Calculated properties

intermediate in the gas-phase ligand metathesis Al(CH3)2Cl + BH3 → AlH(CH3)2 + BH2Cl, singlet, with both the old and the new bonds by ωB97X-D3(BJ) → entropy change from the isolated reactants at 298 K and 1 bar -149.5 J/(mol K), Al···B separation in the additional bonding contact between the reactants 2.44 Å, Mayer bond index of the additional Al–B bond joining the two reactants 0.17, Hirshfeld charge of the first reactant fragment 0.17 e
the gas-phase reaction [PbF2]2 → 2 PbF2 by PBE0-D3(BJ) (remark: not checked against measurements) → ΔH_diss(298 K) 166.4 kJ mol⁻¹, reaction entropy at 298 K and 1 bar 167 J/(mol K)